First-principles data

r2SCAN+U gives Fe1 La1 Mn2 O9 Sr2 [#165] a bulk modulus B of 182 GPa.

r2SCAN+U gives CuCd3O4 [Pm] a bulk modulus B of 88 GPa.

r2SCAN predicts that Ca4 Fe2 Ga1 Mn2 O24 Y4 Zr3 [#9] has a bulk modulus B of 177 GPa.

r2SCAN+U predicts that Co1 Fe1 O5 P1 [#62] has a bulk modulus B of 152 GPa.

r2SCAN+U predicts that Ca1 Fe1 O8 P2 Sr1 [#2] has a bulk modulus B of 83 GPa.

r2SCAN gives Pd5 V1 [#123] a bulk modulus B of 182 GPa.

r2SCAN+rVV10 predicts that Mg3 S2 Te1 [#36] has a bulk modulus B of 52 GPa.

r2SCAN predicts that tetragonal germanium oxide has a bulk modulus B of 252 GPa. Experimentally, GeO2 (P42/mnm) has a bulk modulus of 257.6 GPa (rutile, ultrasonics).

r2SCAN predicts that B4 Be23 Fe4 [#166] has a bulk modulus B of 168 GPa.

PBEsol gives NiRh4In3 [Im-3m] a bulk modulus B of 188 GPa.

r2SCAN+U predicts that Co3 I1 O14 Y4 [#166] has a bulk modulus B of 170 GPa.

r2SCAN predicts that Fe1 Pd1 Pt1 [#107] has a bulk modulus B of 204 GPa.